DFT results

[DFT (PBEsol)] monoclinic KCN (#9), external pressure of 1 GPa: strong optical absorption onset E_onset at 10 μm⁻¹ = 6.126 eV, optical reflectivity at a wavelength of 589 nm = 5.387 %, refractive index n (λ = 589 nm) = 1.605, k (589 nm) = 0.000, refractive index n (λ = 193 nm) = 2.080, k (193 nm) = 0.291 [experimental value: KCN (cubic, Fm-3m) at ambient pressure: refractive index = 1.41 (at 589 nm)]
[DFT (PBEsol)] NaYbF3 (Pm-3m): strong optical absorption onset E_onset at 10 μm⁻¹ = 6.364 eV, optical reflectivity at a wavelength of 589 nm = 3.218 %, refractive index n (λ = 589 nm) = 1.437, k (589 nm) = 0.000, refractive index n (λ = 193 nm) = 1.595, k (193 nm) = 0.160